First-principles data

We ran PBEsol at r2SCAN's lattice on the titanium-hydrogen pair (Ti_Hf–H_i) in orthorhombic HfO2 (Pca2_1) (charge -3, C1 symmetry, local vibrational mode: the 3rd highest of 3) and found that its harmonic frequency ω is 1016 cm^-1.
We ran r2SCAN+rVV10 on the reaction H2O → OH* + H* (dissociative adsorption) on adsorbate-free Cu(100) (1.01 nm² slab cell) and found that its ZPE correction to the activation barrier, relative to the adsorbed state is -0.20 eV, its ZPE(TS) − ZPE(separated reactants) is -0.13 eV, its ZPE contribution to the adsorption energy of the precursor state before reaction is 0.06 eV and its zero-point vibrational energy (ZPVE) correction to the reaction energy of the product relative to the separated reactants is -0.11 eV.
When the manganese-hydrogen pair (Mn_Ga–H_i) in wurtzite GaN (charge 0, spin 5/2, about C3v symmetry, nucleus: Ga with 4 N at 1.93 to 1.95 Å, 3.85 Å from the atom with the most spin, mean of 3 alike) is calculated with DD-PBE0 on HSE06 geometries, the ⁶⁹Ga quadrupole coupling constant is 11.4 MHz and the Voronoi atomic spin population ρ is 0.000 electrons.
We ran RPBE//rev-vdW-DF2 on the reaction SiH3Cl* → SiH2Cl* + H* on Si-terminated CoSi2(111) precovered with 2.7 Me-amd per nm² (1.49 nm² cell, Me-amd: N,N'-dimethylacetamidinate) (remark: the layer has a lower arrangement that the search missed; any barrier to entering the layer is left out; DFT didn't follow the whole path) and found that its apparent activation energy relative to the gas-phase reactant is 0.64 eV.
When an N vacancy with added H near the interface of h-BN on monolayer WSe2 (1.9 Å into the h-BN from interface 1) is calculated with HSE06+D3(BJ) (remark: one site in one model), the integrated spin density in charge state +2 is 0.00 Bohr magnetons, the shortest bond distance from the H atom, to a neighbouring B, charge state +2 is 1.425 Å and the IAO atomic charge of H for the defect in charge state +2 is 0.00 e.
When HCl* → Cl* + H* on RhAl(110) (Al/Rh-terminated) with 8.9 O/nm² preadsorbed (simulation cell of 1.01 nm² in the surface plane) is calculated with RPBE//rev-vdW-DF2 (remark: the saddle has no imaginary mode on a rigid slab; the surface itself rearranges; may include a further rebuilding of the surface; any barrier to entering the layer is left out), the apparent activation energy relative to the gas-phase reactant is 0.16 eV.
When the etch step (*Si)2(*SiH)SiH + H2O2(g) → (*Si)(*SiH)SiH(OH) + *Si(OH) (H2O2 breaking the Si-Si back bond; doped with As; As in place of a subsurface Si, two bonds from the site) on H-Si(100) surface (2×1, 1 H on each dimer atom) (periodic slab with a lateral area of 1.18 nm²) is calculated with r2SCAN+rVV10 (remark: a state is metallic, and so sensitive to the k-mesh; for very heavy doping, and the dopant's effect is uncertain by about 0.1 eV; other bonds change too), the change in zero-point energy from the separated reactants to the product is 0.04 eV.
We ran DFT-HSE06 on a-La2O3/a-HfO2 interface with a nearby oxygen vacancy (2.3 Å into the amorphous La2O3 from interface 1, total charge +1, reaction: H in the O vacancy → the vacancy + H on a nearby anion) (remark: one path at one site in one model; may include a change elsewhere in the stack; not checked against measurements) and found that its barrier for the forward reaction is 2.01 eV, its reverse energy barrier is 0.26 eV and its ΔE = E_final − E_initial is 1.75 eV.
When cleavage of hydrogen from surface-bound CH3CH(CH3)N, with CH3C(CH3)N and H both staying adsorbed, on NiAl(100) terminated by aluminum is calculated with harmonic transition-state theory on r2SCAN+rVV10//rev-vdW-DF2 (remark: the same calculation in rev-vdW-DF2 missed its lab check on barriers), the base-10 logarithm of the forward reaction rate constant in s⁻¹ at 200 °C is 12.5, the base-10 logarithm of the forward reaction rate constant in s⁻¹ at 300 °C is 12.5, the base-10 logarithm of the forward reaction rate constant in s⁻¹ at 400 °C is 12.5 and the log10 of the reverse rate coefficient in s⁻¹ per surface site at 300 °C, for unit coverages of the reacting species is 6.2.
When the etch step CCl4(g) → CCl3 (on 2 Rh) + Cl (on 3 Rh), where the CCl3 is held only through its Cl, with no bond from its C to the surface (CCl4 breaking its C-Cl bond) on clean (111) surface of rhodium (lateral cell area of 0.99 nm²) is calculated with r2SCAN+rVV10 (remark: not checked against measurements; a far lower form of the product probably exists; r2SCAN+rVV10's magnetism here may be an artefact), the energy change from the separated reactants to the product is -1.79 eV.
We ran RPBE on rescaled r2SCAN geometries on an unsupported 0.44-nm-thick nanosheet with (10-10) faces, made of trigonal Ta2N (P-3m1) (5 atomic planes, both surfaces truncated at the Ta plane 0.89 Å above the next Ta plane, current in the [1-210] direction at 300 K) (remark: not checked against measurements) and found that its ballistic conductance per unit width G/W is 6.89 G₀/nm, its conductance per unit cross-section in the ballistic limit is 1.19 ×10¹⁵ S/m², its area-normalized ballistic conductance relative to bulk is 1.75 and its CRTA conductivity divided by the bulk value at identical τ is 1.19.
We ran DFT-r2SCAN on an In atom (bonded to 6 O; 3.37 Å from the defect) at interstitial H (charge +1; as a hydroxyl; nearest metals Zn at 2.2 Å, Zn at 2.3 Å, Zn at 2.5 Å, Zn at 2.7 Å and Zn at 2.7 Å) in amorphous In-Zn-O with In:Zn = 1:3 (remark: such values missed their lab check, which had only other elements; a learned potential made the glass) and found that its ¹¹⁵In quadrupolar coupling constant C_Q is -78 MHz and its asymmetry ηQ of the quadrupole coupling tensor is 0.43.
We ran PBE0-D3(BJ) on r2SCAN+rVV10 geometries on one H2O molecule in non-crystalline TiSi2O6 (site of lowest insertion energy in one supercell, nearest atom of the unperturbed glass 2.32 Å from its center, tightest contact H–O 1.58 Å) (remark: not checked against measurements; a learned potential made the glass) and found that its dissolution energy (referenced to the free gas, negative if favorable) is -1.03 eV.
When the reaction 1/2 Br2(g) → Br(surface) on (010)-oriented NiSi (Pnma axes, b shortest) with 14.2 bromine atoms per square nanometer adsorbed on its previously bare surface (lateral cell area of 1.13 nm²) is calculated with RPBE//r2SCAN+rVV10 (remark: not checked against measurements; a rebuilt layer, which a real surface needn't reach; the starting surface has a lower form), the average reaction energy from 10.6 per nm² to this coverage is -0.34 eV.
When Ga on Si's site next to interstitial H in alpha-quartz SiO2 (P3221) (in its lowest form at each charge) is calculated with DFT-r2SCAN (remark: the pair may not be bound; not checked against measurements), the relaxation volume in charge state -2 with the Fermi level at the valence band maximum is 20.2 Å3, the relaxation volume for q = -2, EF at the CBM is -9.6 Å3, the sensitivity of the defect formation energy to biaxial tensile strain in the (001) plane, charge state -2, electron chemical potential at the VBM is -106 meV/%, the dE_f/dε for uniaxial stress ∥ [100] (ε > 0 in tension, q = -2, EF = E_VBM, min. over orientations) is -59 meV/% and the max. dE_f/dε over orientations (uniaxial stress ∥ [100], tensile ε > 0, q = -2, EF = E_VBM) is -37 meV/%.
When the first intermediate along the aqueous HF2⁻-mediated breaking of the Si-Si bond in Si(SiH3)F2-SiH3 (model cluster for silicon) (4 further explicit waters, etchant at 1 mol/L, associative path; at this point: adduct) is calculated with B3LYP-D4/C-PCM, the Si–Si distance to the leaving group is 2.354 Å.
We ran DFT-HSE06 on titanium replacing aluminum (Ti_Al) in cubic Al4Sb3As (P-43m) (ordered alloy) and found that its closest titanium–arsenic distance, charge state -1 is 2.60 Å and its off-center distance of the Ti dopant, charge state -1 is 0.12 Å.
We ran PBEsol on HSE06 geometries on Ga on Sn's site next to Ta on Sn's site in rutile SnO2 (P42/mnm) (charge +1, spin 1/2, about Cs symmetry, nucleus: Sn with 6 O at 2.06 to 2.07 Å, 4.66 Å from the atom with the most spin) and found that its Voronoi atomic spin population ρ is -0.001 electrons.
When the band of the antisymmetric Hf-O stretch of O bonded to Hf and three Zn (mixed with the Zn-O stretch of O bonded to Hf and three Zn; one mode per cell) at the reacting site after the step HfCl4 → HfCl3* + Cl* on bare wurtzite ZnO(10-10) (lateral cell size 1.3 nm²) is calculated with r2SCAN+rVV10 (remark: the product may have lower forms; less sure, as it couples to atoms that were held), the contribution of the assigned motion to the band is 54 %.
We ran transition-state theory on HSE06-D3(BJ)//r2SCAN+rVV10 on the etch step *Al + *OH + HF(g) + HF(g) → *Al-F + HF(g) + H2O(g) (HF turning OH into H2O, with a second HF as the proton's relay) on AlN(10-10) surface with one OH on every surface Al atom and one H on every surface N atom (periodic slab with a lateral area of 0.93 nm²) (remark: not checked against measurements; the products lie above the transition state; the surface is metastable, as it has a lower form) and found that its log10(k/s⁻¹) for barrier crossing from the adsorbed state at 25 °C is 4.3, its log10(k/s⁻¹) for barrier crossing from the adsorbed state at 250 °C is 7.6 and its log10(k/s⁻¹) for barrier crossing from the adsorbed state at 600 °C is 9.3.
When InGaZnO4 (R3m) with Br on 6.25% of the O sites (3.1×10²¹ cm⁻³) (crystal with Ga and Zn in separate layers, periodic array of neutral dopants, site beside 1 Ga and 3 Zn, at the undoped r2SCAN lattice, site symmetry 3m, no spin-orbit coupling) is calculated with LAK on r2SCAN geometries (remark: the same calculation in HSE06 missed its lab check; the structure may be peculiar to so small a cell), the optical bandgap increase with EF raised rigidly in the undoped host bands to give the same electron count is 1.960 eV, the m*e,opt of the undoped host in the RBA at matched carrier density is 0.646 m_0 and the unscreened free-carrier plasma energy from rigid filling of the undoped host's conduction bands to the same electron concentration is 2.56 eV.
We ran DFT-PBEsol on wurtzite GaN with Be on 25% of the cation sites and Ge on 25% of the cation sites (stress-free, one quasi-random Ga24Be12Ge12N48 cell) (remark: not checked against measurements) and found that its a-axis lattice constant is 3.082 Å and its unit-cell parameter c is 5.025 Å.
We ran HSE06 ΔSCF on r2SCAN+rVV10 geometries on a C atom (bonded to 3 H and C; one of 2 alike) of intact adsorbed ZnEt2 on hydroxylated monoclinic ZrO2(-111), with 4.5 bridging OH per nm² (coverage 0.75 per nm²) (remark: not checked against measurements; a bond of the surface opens) and found that its shift in C 1s core-electron binding energy from that of C bonded to 3 H and C in gas-phase ZnEt2 is -1.41 eV.
We ran optB86b-vdW on a bilayer of WSiGeN4 (N-Si-N-W-N-Ge-N from the bottom) on MoSi2N4 in AbBcBbA CbBaBbC stacking (site order bottom to top, uppercase = anion, coherently strained layers) (remark: not checked against measurements) and found that its energy relative to the AbBcBbA BaAcAaB stacking is 42.83 meV per unit cell, its vertical distance between the nearest atomic planes of adjacent layers is 3.118 Å, its electrostatic potential jump from the vacuum below to the vacuum above is -545.7 mV, its interlayer C-mode frequency (rigid-layer approximation) is 8.3 cm^-1 and its layer-breathing phonon frequency with the layers treated as rigid is 27.6 cm^-1.